transition-state theory on rev-vdW-DF2//r2SCAN+rVV10 (no better than guessing on published processes) run on bare Cu(111) versus amorphous SiO2 with 4.1 OH per nm², initial uptake of dichlorobis(cyclopentadienyl)hafnium after the inhibitor aniline (100 Pa; a layer with a one-molecule gap in each cell wherever it stays), precursor at 10 Pa (remark: this method missed its lab check on sticking probabilities; first steps on ideal surfaces, not a film's selectivity; one patch of a glass that a learned potential made; the limits are for a further step that takes 1 s or no time; the reference surface relaxed to a lower form; the slab has a lower form; this approach missed its lab check on selectivity; uptake on Cu(111) is rough; uptake on SiO2 may be too low) finished: lower limit of log10 of the uptake rate on Cu(111) over that on SiO2 (150 °C) = -6.3, lower limit of log10 of the uptake rate on Cu(111) over that on SiO2 (250 °C) = -6.2, lower limit of log10 of the uptake rate on Cu(111) over that on SiO2 (350 °C) = -4.9, upper limit of log10 of the uptake rate on Cu(111) over that on SiO2 (150 °C) = 0.6, upper limit of log10 of the uptake rate on Cu(111) over that on SiO2 (250 °C) = 0.8, upper limit of log10 of the uptake rate on Cu(111) over that on SiO2 (350 °C) = 1.0